Calculated properties

SCAN+rVV10 gives MgCuGa [I4mm] (on the lattice of MgPdGa) an electronic density of states near the Fermi level (within about 0.2 eV) of 0.317 states/eV per atom and an avg. Fermi velocity vF of 9.471 10⁵ m/s.

r²SCAN+D3(BJ)-ATM predicts that Sr2ZnO2Br2 [C2/m, No. 12] ((100) biaxial strain, ε∥ = +1%, ε⊥ = 0) has a calculated bandgap energy of 4.20 eV.

GGA-PBEsol predicts that Cd2SnS2Se [P3m1, No. 156] has a formation energy from the elements of -0.50 eV atom⁻¹.

HSE predicts that MoIr [P4/mmm, No. 123] (remark: without LO-TO splitting) has a top zone-centre optical mode of 166 1/cm.

GGA-PBEsol gives CuIn4Sb [C2/m, No. 12] a formation energy from the elements of 0.10 eV atom⁻¹.

GGA-PBEsol gives MgCdSeS [P1, No. 1] an orientationally averaged electronic relative permittivity εr,∞ of 5.918 and an orientationally averaged refractive index in the long-wavelength limit of 2.433.

HSE gives Al5N3O3 [Pmm2, No. 25] a formation energy from the elements of -2.15 eV atom⁻¹.

r²SCAN+SOC gives HfV2C2 [Immm, No. 71] a mean atomic volume of 12.0 A^3/atom.